Simulation summary

1. TaVSi (space group P4/nmm): DFT-HSE06 (remark: doubtful: it includes the strain energy of another functional's geometry) formation energy -0.7 eV per atom
2. Sc<sub>4</sub>AlC<sub>2</sub>Pb (space group P-6m2, hexagonal): DFT-r2SCAN D(E) averaged from about 0.2 eV below to about 0.2 eV above E<sub>F</sub> 0.294 states/eV per atom, isotropic shear modulus μ (Hill approximation) 66.50 GPa, polycrystalline Young's modulus (Hill) 161.4 GPa, single-crystal elastic constant C11 198.2 GPa, single-crystal elastic constant C12 57.19 GPa, single-crystal elastic constant C13 34.77 GPa
3. YBrClI (space group P-1, triclinic), uniaxially strained by +1% along [010]: r²SCAN+D3(BJ) volume 30 Å³ per atom
4. ZnFeNb<sub>2</sub> (space group P4/mmm, tetragonal): DFT-PBEsol (remark: without LO-TO splitting) highest optical phonon frequency at Γ 219 cm^-1
5. CrPt (space group Pmma): BEEF-vdW D(E) averaged from about 0.4 eV below to about 0.4 eV above E<sub>F</sub> 1.104 states/eV per atom, maximum site-projected spin moment 2.479 μB [experiment: CrPt (CuAuI type, P4/mmm): ordered moment 2.24 μB (for Cr, 300 K, atomically ordered)]
6. Ti2RuNi2Si5 (space group P4/mmm): v2-sregTM D(E) averaged from about 0.4 eV below to about 0.4 eV above E<sub>F</sub> 0.476 states/eV per atom
7. Cu7Pb (space group I4/mmm): DFT-PBEsol (remark: without LO-TO splitting) highest optical phonon frequency at Γ 232 cm^-1
8. HgCu<sub>2</sub>GeSe<sub>3</sub>Te (space group Cm, monoclinic), uniaxially strained by +2.4% along [010]: DFT-r2SCAN computed energy gap 0.0 eV